| formula | space group | system | theory | remark | result |
|---|---|---|---|---|---|
| IrSi64 | R-3m, no. 166 | O interstitial (O_i) | r²SCAN | - | partial atomic volume of a single added O atom 11.1 Å^3; change in total magnetic moment of the cell on adding one O atom 0.00 μB |
| TaZr2C3 | I4/mmm, no. 139 | O interstitial (O_i) | r²SCAN | - | partial atomic volume of a single added O atom 11.2 Å^3; change in total magnetic moment of the cell on adding one O atom 0.00 μB |
| Pd2Si | P-62m, no. 189 | O interstitial (O_i) | r²SCAN | - | partial atomic volume of a single added O atom 16.7 Å^3; change in total magnetic moment of the cell on adding one O atom 0.00 μB |
| Al3Hf2C4 | P6_3/mmc, no. 194 | O interstitial (O_i) | r²SCAN | - | partial atomic volume of a single added O atom 8.6 Å^3; change in total magnetic moment of the cell on adding one O atom 0.00 μB |
| Mg2Pt6B | P4/mmm | interstitial O | r²SCAN | - | partial atomic volume of a single added O atom 8.9 Å^3; change in total magnetic moment of the cell on adding one O atom 0.00 μB |
| Bi6Sr4O19 | I23, no. 197 | O self-interstitial (O_i) | r²SCAN | - | partial atomic volume of a single added O atom 5.5 Å^3; change in total magnetic moment of the cell on adding one O atom 1 μB |
| Ti3N2 | R-3c | interstitial O | r²SCAN | with one N atom pushed out of its site | partial atomic volume of a single added O atom 2.0 Å^3 |
| MnP-type NiSi | Pnma | interstitial O | r²SCAN | - | partial atomic volume of a single added O atom 13.7 Å^3; change in total magnetic moment of the cell on adding one O atom 0.00 μB |
| Sc4Bi3Te | Cmmm | interstitial O | r2SCAN+rVV10 | - | partial atomic volume of a single added O atom 8.5 Å^3; change in total magnetic moment of the cell on adding one O atom 0.00 μB |
| higher manganese silicide Mn4Si7 | - | O interstitial (O_i) | r²SCAN | - | partial atomic volume of a single added O atom 9.3 Å^3; change in total magnetic moment of the cell on adding one O atom 0.00 μB |
| SmCsSiS4 | P2_12_12_1, no. 19 | O interstitial (O_i) | r2SCAN+rVV10 | 4f moments left out | partial atomic volume of a single added O atom 13.7 Å^3; change in total magnetic moment of the cell on adding one O atom 0.00 μB |
| ordered Ge0.1875Si0.8125 | P1, no. 1 | O interstitial (O_i) | r²SCAN | - | partial atomic volume of a single added O atom 12.7 Å^3; change in total magnetic moment of the cell on adding one O atom 0.00 μB |
| Ni2Fe7 | P-3m1, no. 164 | O interstitial (O_i) | r²SCAN | - | partial atomic volume of a single added O atom 10.7 Å^3; change in total magnetic moment of the cell on adding one O atom 0.34 μB |
| YGe64 | P-43m, no. 215 | O interstitial (O_i) | r²SCAN | - | partial atomic volume of a single added O atom 13.4 Å^3; change in total magnetic moment of the cell on adding one O atom 0.00 μB |
| HfTa2N | P4/nmm | interstitial O | r²SCAN | with one N atom pushed out of its site | partial atomic volume of a single added O atom 0.8 Å^3 |